| crystal | space group | case | method | remark | result |
|---|---|---|---|---|---|
| AgInTe2O8 | C2/m | - | HSE03 | - | calculated VBM–CBM gap 1.72 eV |
| stannite copper zinc germanium selenide | - | shear strain of +1.8% between the [001] and [100] directions | PBEsol | without LO-TO splitting | highest phonon wavenumber at q = 0 (without LO–TO splitting) 260 cm-1 |
| CdZn2HgSeTe3 | Cm | +1% isotropic strain within the (001) plane | LDA | doubtful: the gap is so narrow that the bands may be crossed or inverted | calculated E_g (direct) 0.063 eV |
| C2BiO3 | C2/m | -1.6% biaxial strain in the (100) plane | rVV10 | - | total energy per atom referenced to zero strain 3.024 meV per atom; average in-plane stress (σ_xx + σ_yy)/2 (tensile > 0) -2.178 GPa |